Computed values

- NiCaBa [P21/m, #11]: GAM ΔEf 0.14 eV atom⁻¹
- AgAuF6 [R-3, #148]: r2SCAN+rVV10 (remark: doubtful: it includes the strain energy of another functional's geometry) ΔEf -1.15 eV atom⁻¹